First-principles data

According to DFT (r2SCAN), ZnGaAlO4 [Imma] has an effective mass of electrons of 0.32 mₑ.
At the r2SCAN+rVV10 level, ZrCuCsSeS<sub>2</sub> [Cmcm] shows an effective mass of electrons of 0.87 mₑ.
According to r2SCAN+rVV10, MoWTe<sub>2</sub>Se<sub>2</sub> [P-3m1] has an effective mass of electrons of 0.47 mₑ.
According to r2SCAN+rVV10, NpTb<sub>3</sub>Cs<sub>3</sub>S<sub>8</sub> [R-3m] has an effective mass of electrons of 3.90 mₑ.
At the DFT (r2SCAN) level, Y<sub>5</sub>O<sub>4</sub>F<sub>7</sub> [Aea2] shows an effective mass of electrons of 2.30 mₑ.
At the r2SCAN+U level, MnSrF<sub>4</sub> [Cmcm] shows an effective mass of electrons of 0.61 mₑ.
At the r2SCAN+rVV10 level, Na<sub>2</sub>Cs<sub>3</sub>I<sub>5</sub> [Immm] shows an effective mass of electrons of 0.34 mₑ.
At the DFT (r2SCAN) level, Pu<sub>3</sub>InK<sub>4</sub>O<sub>12</sub> [I4/mmm] shows an effective mass of electrons of 20.00 mₑ.
According to r2SCAN+U, PaFe<sub>2</sub>BeO<sub>6</sub> [P1] has an effective mass of electrons of 40.00 mₑ.
According to DFT (r2SCAN), CrBeRbS<sub>3</sub> [Cmcm] has an effective mass of electrons of 0.99 mₑ.
At the r2SCAN+rVV10 level, C<sub>14</sub>H<sub>16</sub>O<sub>2</sub> [P2<sub>1</sub>] shows an effective mass of electrons of 8.60 mₑ.
According to r2SCAN+rVV10, K<sub>2</sub>ZnPo<sub>2</sub> [Ibam, #72] has an effective mass of electrons of 0.17 mₑ.
According to r2SCAN+U, UGa<sub>2</sub>BaBr<sub>8</sub> [P2/m] has an effective mass of electrons of 20.00 mₑ.
According to r2SCAN+U, CoSrSeO<sub>6</sub> [C2] has an effective mass of electrons of 9.80 mₑ.
At the r2SCAN+U level, MnBi<sub>2</sub>TlO<sub>6</sub> [P1] shows an effective mass of electrons of 1.40 mₑ.
According to DFT (r2SCAN), SrVSbO6 [P-31c] has an effective mass of electrons of 1.40 mₑ.